DFT results

1. Zn6Te5S in Cm, +2% biaxial strain in the (001) plane: rVV10 cell volume per atom 28.4 Å^3/atom
2. Hf2ZrSeTe5 in P3m1: rVV10 formation energy per atom -0.87 eV atom⁻¹
3. Ga2Ti5ZrN2 in Amm2: PET-MAD-S 1.6 (machine-learned potential) formation energy per atom -1.17 eV atom⁻¹
4. CaCu2GeTe4 in I-42m, ε_biax = -2.4% in the (100) plane, all other strains zero: GAM calculated electronic band gap 0.70 eV
5. AgPtMg2 in Cmmm: GGA-PBEsol (remark: doubtful: it relaxed to a cell whose proportions differ from the given one's by over 8%; without LO-TO splitting) highest optical phonon frequency at Γ 282 1/cm
6. HfZn3 in Pm-3m: HISS average DOS within approximately ±0.2 eV of the Fermi level 0.503 states/eV per atom, average Fermi velocity 5.953 10⁵ m/s, shear modulus (VRH average) 31.29 GPa, Hill Young's modulus EH 85.51 GPa, elastic stiffness c11 111.8 GPa, elastic stiffness c12 104.1 GPa
7. MoTa4 in R-3m: HSE03 frequency of the lowest Γ-point optical mode (negative values denote imaginary frequencies) 122.1 1/cm
8. BiSrNa2F in P4/mmm: AK13 mean electronic dielectric constant ε∞ 6.452, directionally averaged long-wavelength refractive index 2.540
9. Ga5NP3As in R3m: GGA-PBEsol calculated electronic band gap 0.00 eV
10. In4Se3S in R3m, +1% uniaxial strain along [11-20]: HSE06+D3(BJ) cell volume per atom 27.5 Å^3/atom
11. Hg4MgTe5 in I-4m2: PET-MAD-S 1.6 (machine-learned potential) direction-averaged lattice contribution to the thermal conductivity at 300 K 1.117 W m⁻¹ K⁻¹, κ_lat ⊥ c at 300 K 1.225 W m⁻¹ K⁻¹, average κL at 300 K (isotopically pure) 1.124 W m⁻¹ K⁻¹
12. AgLaNa2I6 in P-3m1: r²SCAN (remark: doubtful) conduction-band effective mass 3.07 m_0
13. zincblende MgSe in F-43m: GGA-PBEsol cell volume per atom 26.2 Å^3/atom
14. AlRuCl6 in R-3m, +2% [0001] uniaxial strain: HSE (remark: not the ground state) net spin moment 0.00 μB/atom
15. AgCdGaSe3 in Cm: r²SCAN calculated electronic band gap 0.27 eV
16. IrW2Ti in P42/mmc: LAK formation energy per atom -0.32 eV atom⁻¹
17. SnMgO3 in R32: GW (G₀W₀@r2SCAN) calculated electronic band gap 4.56 eV; vs observed: SnMgO3 (phase not stated): optical gap = 3.38 eV (film, direct allowed, spray-deposited from 1:1 Mg:Sn solution, annealed at 500 C, Tauc plot)
18. PbMg2GePAs3 in P1: GGA-PBEsol directionally averaged hole effective mass (harmonic mean) 0.135 m_0, shear modulus (VRH average) 21.99 GPa, Hill Young's modulus EH 57.92 GPa, VRH Poisson's ratio 0.317, longitudinal wave speed cL in a polycrystal 4.196 km s⁻¹
19. Cu5Co in P4/mmm: GGA-PBEsol frequency of the lowest Γ-point optical mode (negative values denote imaginary frequencies) 92.21 1/cm
20. Hf3Te2 in I4/mmm, +0.75% (001) biaxial strain: optB88-vdW cell volume per atom 25.5 Å^3/atom
21. NbZr2 in P6/mmm, on the lattice of HfZr2: r2SCAN+D3(BJ)-ATM average DOS within approximately ±0.2 eV of the Fermi level 1.292 states/eV per atom, average Fermi velocity 3.299 10⁵ m/s
22. Rh6LuY2Ca3 in Cmmm: GGA-PBEsol cell volume per atom 19.1 Å^3/atom
23. AlSCl in P3m1, +0.5% [1-100] uniaxial strain: DFT-LDA (remark: without LO-TO splitting) highest optical phonon frequency at Γ 578 1/cm
24. CoGe2 in Cmce, +1.5% (100) biaxial strain: PET-MAD-S 1.6 (machine-learned potential) frequency of the lowest Γ-point optical mode (negative values denote imaginary frequencies) 104.0 1/cm